Simulation summary

r2SCAN meta-GGA predicts that potassium trivanadate (KV3O8) (P2_1/m, #11) has a V/N of 13 Å^3/atom. r2SCAN meta-GGA gives the (001) surface of Bi2MgSnO6 (P21/c) a surface energy σ of 0.9 J/m2. G0W0 from r²SCAN (with r²SCAN's spin-orbit coupling added) predicts that ordered ZnSe0.2S0.8 (I-4, #82) has a computed direct bandgap Eg,dir (G0W0 with SOC) of 3.39 eV and a lowest direct bandgap relative to the fundamental bandgap (one-shot GW with spin-orbit interaction) of 0.00 eV. r2SCAN meta-GGA gives the (010) Zr3GeO surface (Cmcm, #63) a workfunction of 3.5 eV. r²SCAN+rVV10 predicts that YGa (R-3m, #166) has a B0 of 51 GPa. RPBE gives the (10-14) surface of HfZrC2 (R-3m) an Ead of H using RPBE of -0.47 eV. r2SCAN meta-GGA gives the (0001) Mg4Ti2C surface (P-3m1, #164) a workfunction of 4.1 eV. r2SCAN meta-GGA gives Dy3Y2Se7 (C2/m, #12) a crystal density of 6.52 g/cc, a signed distance to the hull of all other phases (positive above) of 19 meV/atom and a total DOS at the Fermi energy of 0.13 per eV per atom. r2SCAN meta-GGA gives Sr6In2O (Fm-3m, #225) an E_form of -0.9 eV atom⁻¹. DD-r²SCANH with spin-orbit coupling gives Ca2HgZn2Se5 (I-4m2, #119) a computed VBM–CBM gap of 2.2 eV. the study of a defect in HSE06 (with r²SCAN+rVV10's lattice and size correction) predicts that Te on Ge's site in GeSeS (P21/c) has a donor level below the CBM (HSE06) of 2.02 eV and a HSE06-calculated depth ΔE of the deepest defect level from the closer of Ec and Ev of 0.71 eV. r2SCAN meta-GGA predicts that SrTcO3 (Pnma, #62) has a computed VBM–CBM gap of 1.4 eV. r2SCAN meta-GGA predicts that YHf3N (Pm-3m, #221) has a shear modulus G of 55 GPa and a Young modulus of 143 GPa. r2SCAN meta-GGA gives Pt5Se8 (F-43m, #216) an E_form of -0.4 eV atom⁻¹. the study of doping limits (r²SCAN, against HSE06's band edges) gives SrAlSiN3 (P21) an E_CBM − E_pin for n-type doping of 1.53 eV and a p-type pinning energy relative to the VBM of 0.81 eV. r2SCAN meta-GGA gives a neutral nitrogen-site vacancy in ordered Hf0.125Zr0.875N (Fm-3m, #225) a net magnetic moment of the vacancy supercell relative to the pristine supercell of 0.00 μB.